HSE06 on r2SCAN geometries run on low-density a-InGaZnO4 (ρ = 4.75 g/cm³), O atom (bonded to 2 In and 1 Ga; 3.31 Å from the defect) at interstitial H (charge -1; as a hydroxyl; nearest metals In at 2.6 Å, Zn at 2.7 Å, In at 2.7 Å, Ga at 3.0 Å and Ga at 3.1 Å) (remark: such values missed their lab check; a learned potential made the glass; metals trap two of the electrons, and in HSE06 such forms are almost never as stable as charge +1) finished: ¹⁷O quadrupolar coupling constant C_Q = 5.62 MHz